Calculations on cubic Mn3Ge (Pm-3n) with PBEsol+DMFT yield a largest paramagnetic-state d-shell local moment at long times of 1.041 Bohr magnetons, a max. d-shell μ_inst of 2.222 Bohr magnetons and a m*/m_band of 2.300. With DFT (LDA), we obtain for chalcopyrite cadmium silicon arsenide an atomic volume of 23 Å3/atom. With DFT (LDA), we obtain for MnFeGe (P63/mmc) (at 6 GPa) a net magnetic moment μ of 0.9 μB/atom. With DFT-PBEsol, we obtain for orthorhombic Ta3Ti2W3 (Immm) a density of states within about 0.2 eV of the Fermi energy of 1.081 states/eV per atom.